Computed values

amorphous Ga2O3, Ga atom (bonded to 5 O at 1.86 to 1.97 Å), defect-free, quenched sample 8 | LAK on r2SCAN geometries (remark: such values missed their lab check; a learned potential made the glass) | ⁷¹Ga NMR quadrupolar coupling parameter C_Q: -18.3 MHz
(2×1) oxygen-covered W(110) surface at half-monolayer coverage in threefold sites, reaction Hf(NMe2)4 → Hf(NMe2)3* + NMe2* (dissociative adsorption), 1.13 nm² cell | r2SCAN+rVV10 (remark: this method missed its lab check on barriers; a higher saddle may lie on the way; a lower path may exist; crowded by its periodic images; the saddle covers only a later part of the step; the saddle covers only part of the step) | reverse barrier: 0.26 eV
α-cristobalite SiO2(101) bearing 4.9 Si-H bonds per nm², C atom (in C5H9O2; bonded to 2 C and O) of reacted acetylacetone (enol) (turned into C5H9O2 (with H from the slab, on Si)), coverage 0.61 per nm² | PBEsol ΔSCF on r2SCAN+rVV10 geometries (remark: its lab check passed, but had no case like this; other products may be lower) | C 1s BE (vs. E_vac of the adsorbate-free surface, one-point calibration to experiment): 291.45 eV
argutite (germania), Ni on the Ge site (NiGe), charge -2, spin 1, about D2h symmetry, nucleus: Ge with 6 O at 1.80 to 1.93 Å, 3.43 Å from the atom with the most spin, mean of 4 alike | r2SCAN on HSE06 geometries | ⁷³Ge NQCC (eQV_zz/h): 32.0 MHz | spin density integrated over the atom's Voronoi cell: 0.002 electrons
OH-terminated anatase TiO2(001) (4.7 terminal OH nm⁻²), C atom (bonded to 2 H, C and P) of intact adsorbed BuPO3H2, coverage 0.78 per nm² | r2SCAN ΔSCF on r2SCAN+rVV10 geometries (remark: its lab check passed, but had no case like this; the real surface's full reconstruction is left out) | C 1s BE (vs. E_vac of the adsorbate-free surface, one-point calibration to experiment): 290.68 eV
H3O⁺-mediated Si–O bond hydrolysis in Si(CH3)(OH)2–OH (low-k SiCOH cluster model) in aqueous solution, 3 further explicit waters, etchant at 1 mol/L, associative path | r2SCAN-D4/SMD//B3LYP-D4 (remark: this method missed its lab check; probably too high, as the hydronium must stay beside the bond) | overall free-energy barrier ΔG‡ (25 °C, largest climb from the reactants or any earlier minimum): 75.1 kJ/mol | lg(k/s⁻¹) per bond from Eyring theory at 25 °C and c(etchant) = 1 mol/L: -0.4
w-aluminum nitride, Sc-B pair (ScAl–BAl), charge -1, spin 1/2, about C1 symmetry, nucleus: Al with 4 N at 1.88 to 1.90 Å, 5.31 Å from the atom with the most spin | DFT-HSE06 | spin density integrated over the atom's Voronoi cell: 0.014 electrons | s-orbital spin population in the atom's PAW sphere: 0.006 electrons | p-orbital spin population in the atom's PAW sphere: 0.005 electrons | integrated d spin density inside the atomic PAW sphere: 0.001 electrons
hydroxylated α-Al2O3(0001) with a bridging OH density of 15.3 nm⁻², those unreacted O-H bonds that were held in place (13 per cell) around the step O-H* + (O)2MoF4* → (O)3MoF3* + HF (earlier: MoF6 binds at O-H and loses F as HF, then the grafted group loses F as HF to another O-H), 1.4 nm² cell | finite-field PBEsol (remark: not checked against measurements; each bond is taken as a local mode) | integrated molar absorption coefficient summed over their IR stretching bands (before the step, field normal to the surface): 154 km/mol
gas-phase ion-pair formation e⁻ + Cu(acac)(thf) → Cu(acac)⁻ + THF⁺ + e⁻, acac: acetylacetonato, thf: tetrahydrofuran | r2SCAN-D4//ωB97X-D3(BJ) (remark: not checked against measurements) | thermodynamic threshold (T = 0 K): 9.39 eV
Ga-Zn-O in the amorphous phase (Ga:Zn at. ratio 5:1), O atom (bonded to 3 Ga; 2.41 Å from the defect) at interstitial H (charge -1; as H on metal; nearest metals Zn at 1.6 Å, Ga at 1.7 Å, Ga at 3.0 Å, Ga at 3.1 Å and Ga at 3.6 Å) | DFT-r2SCAN (remark: not checked against measurements; a learned potential made the glass; usually not the lowest form at this charge; without the cell's charged background, about 0.2 eV higher per unit of positive charge; with the core hole its sign may differ) | initial-state oxygen 1s core-electron binding energy minus its mean value in the film without defects: -0.48 eV | initial-state contribution to the O 1s binding energy shift, referenced to the same atom with no defect present: -0.35 eV
polar orthorhombic Hf0.5Zr0.5O2 (space group 29) with cation-site La at 12.5% and compensating O vacancies on 3.12% of the O sublattice, (111) film at 0% biaxial strain, one quasi-random Hf14Zr14La4O62 cell, lowest unconstrained path found for polarization reversal in 32 formula units | HSE06 on r2SCAN+rVV10 geometries (remark: the saddle is unconfirmed) | calculated electronic band gap (at the transition state): 5.24 eV
Y–O bond cleavage in YF2(H2O)-OY(OH)2(H2O) (a cluster model of Y2O3) by HCl in aqueous solution, 3 further explicit waters, etchant at 1 mol/L, its parts already together, a path on which the metal first binds the new group | PBE0-D3(BJ)/SMD//B3LYP-D4 (remark: this method missed its lab check; includes the metal's uptake of water; the metal may hold too few waters; forms with a further bridge, which can be much lower, were left out) | ΔG(separated reactants → intermediate) at 25 °C, with the bond still intact and a new ligand other than water on the metal: -123.1 kJ/mol | Gibbs free energy of the product complex relative to the separated reactants at 25 °C: -93.2 kJ/mol